Computed values

Calculations on an I atom (bonded to Zr of the surface; accepting 2 H bonds from O) of reacted HI (split into I (on Zr) and H (on O)) on hydroxyl-covered monoclinic ZrO2(-111) with a bridging OH density of 4.5 × 10¹⁴ cm⁻² (0.75 nm⁻² coverage) with r²SCAN+rVV10 (remark: other products may be lower) yield an iodine–zirconium bond distance to the surface of 3.06 Å, a shortest H···acceptor distance among hydrogen bonds accepted from O of 2.50 Å and a vertical position with respect to the top non-H surface atom prior to adsorption of 1.3 Å.